First-principles data

- cubic ordered RbMg0.5Zn0.5F3 [No. 225]: TPSSh calculated bandgap 7.13 eV
- tetragonal Pd2HfGe2 [No. 139]: HSE06 hybrid DFT calculated bandgap 0.00 eV
- tetragonal VFeGa [No. 107]: HSEsol calculated bandgap 0.00 eV
- orthorhombic K4Au2PBi [No. 38]: DD-r²SCANH calculated bandgap 1.79 eV
- triclinic C4H5NO4Se [No. 2], with the lattice vectors of C4H5NO4S: DD-RSH-CAM calculated bandgap 5.74 eV
- C18H4Cl4N4S4 [P-1], at 0.5 GPa: HSE06+D3 calculated bandgap 1.92 eV
- cubic NbPt3 [No. 221], with the lattice vectors of NbIr3: HSE06 hybrid DFT calculated bandgap 0.00 eV
- Si2H2Cl4 [P21/c]: HSE06 hybrid DFT calculated bandgap 5.79 eV
- Ge2Sn3C3 [Pm]: DFT-LDA calculated bandgap 0.00 eV
- trigonal Pb3SrTa2O9 [No. 164], with the lattice vectors of Ba3SrTa2O9: HSEsol calculated bandgap 3.65 eV
- MgGeP2 [I-42d], at 6 GPa: r2SCAN meta-GGA calculated bandgap 1.48 eV [lab value: MgGeP2 (sphalerite, F-43m) at ambient pressure: band gap = 2.0 eV]
- trigonal Hf6C [No. 162]: r2SCAN meta-GGA calculated bandgap 0.00 eV
- rhombohedral ordered MgZr0.5Ti0.5O3 [No. 146], under biaxial strain of -2.4% in the (11-20) plane: GW (G0W0@PBEsol) calculated bandgap 5.76 eV
- chalcopyrite AgAlSe2 [I-42d], -0.5% uniaxial strain along [001]: r2SCAN meta-GGA calculated bandgap 1.78 eV [lab value: unstrained AgAlSe2 (chalcopyrite, I-42d): band gap = 2.55 eV]
- tetragonal HfZr2Ag [No. 123], under biaxial strain of -1% in the (110) plane: DFT (PBEsol) calculated bandgap 0.00 eV
- orthorhombic CrPd2 [No. 69]: MS1 calculated bandgap 0.00 eV
- orthorhombic WSnO4 [No. 52], shear strain of +1.2% between the [010] and [001] directions: MS1 (remark: doubtful: the differences between the cells may be largely numerical noise or rounding) calculated bandgap 1.50 eV [lab value: unstrained WSnO4 (α (orthorhombic), Pnna): band gap = 1.7 eV (indirect, approximate)]
- TaNb2Mo3 [I4/mmm]: HSE06 hybrid DFT calculated bandgap 0.00 eV
- monoclinic Ga2Si2S7 [No. 12]: GW (G0W0@HSE06) calculated bandgap 2.66 eV
- triclinic RuTeCl [No. 1]: r²SCAN+rVV10 (remark: doubtful: the gap is so narrow that the bands may be crossed or inverted) calculated bandgap 0.05 eV
- tetragonal PdCu2Al [No. 123]: HSE06 hybrid DFT calculated bandgap 0.00 eV
- monoclinic In4SiO8 [No. 12]: r2SCAN meta-GGA calculated bandgap 1.74 eV
- dolomite-type Mg0.5Cd0.5CO3 [No. 148]: TASK calculated bandgap 5.45 eV
- tetragonal CaAg6Ge2 [No. 123], (001) biaxial strain, ε∥ = +2%, ε⊥ = 0: HSE12s calculated bandgap 0.00 eV
- monoclinic Cs2CoSeSF [No. 8], uniaxial strain ε = -1% along [11-20]: HSE06 hybrid DFT calculated bandgap 2.00 eV
- orthorhombic Cu3Bi [No. 59]: DFT (PBEsol) calculated bandgap 0.00 eV
- trigonal HfSn4S8Se2 [No. 156]: HSE06 hybrid DFT calculated bandgap 1.35 eV
- trigonal Hf5TaVC3 [No. 156], under 3 GPa pressure: WC calculated bandgap 0.00 eV
- triclinic InGa3Al2As2Sb4 [No. 1], uniaxial strain ε = -1% along [010]: r2SCAN meta-GGA calculated bandgap 0.70 eV
- monoclinic Na2ScPSe2S2 [No. 10]: DFT-LDA calculated bandgap 0.73 eV
- monoclinic C6H4S4 [No. 14], under 4.5 GPa pressure: optB88-vdW calculated bandgap 0.87 eV
- cubic CH4 [No. 217]: HSE06+D3 calculated bandgap 9.45 eV